DFT results

Within LAK on r²SCAN geometries, an O atom (bonded to 1 In, 1 Ga and 1 Zn; 2.69 Å from the defect) at interstitial H (charge -1; as a hydroxyl; nearest metals Zn at 2.4 Å, Zn at 2.5 Å, Ga at 2.5 Å, Ga at 2.5 Å and In at 2.8 Å) in InGaZnO4 in the amorphous state (remark: such values missed their lab check; a learned potential made the glass; metals trap two of the electrons, and in HSE06 such forms are almost never as stable as charge +1) is found to have an oxygen-17 quadrupolar coupling C_Q of 5.10 MHz.